Simulation summary

## clean bixbyite In$_{2}$O$_{3}$(111) surface, surface In atom (bonded to 5 O, and to N of the adsorbate; 0.9 Å below the adsorbate-free surface's top heavy atom) beside intact adsorbed aniline, at a coverage of 0.56/nm²
r2SCAN ΔSCF on r2SCAN+rVV10 geometries results
remark: its calibration, in a metal, may not carry over
E$_{B}$(In 3d5/2) (adsorbate-free surface E$_{vac}$ = 0, calibrated to one experimental line): 449.25 eV

## OH-terminated amorphous Al$_{2}$O$_{3}$ (7.2 OH nm⁻²), In atom (in C2H6In; bonded to 2 C, and to 2 O of the surface) of the adsorbed product of the step O-H* + InMe3 → O-InMe2* + CH4, at a coverage of 0.90/nm²
HSE06 ΔSCF on r2SCAN+rVV10 geometries results
remark: its lab check passed, but had no case like this; one small patch, and a learned potential made the glass; the surface is metastable, as it has a lower form; its calibration, in a metal, may not carry over; the product may have lower forms
E$_{B}$(In 3d5/2) (adsorbate-free surface E$_{vac}$ = 0, calibrated to one experimental line): 450.24 eV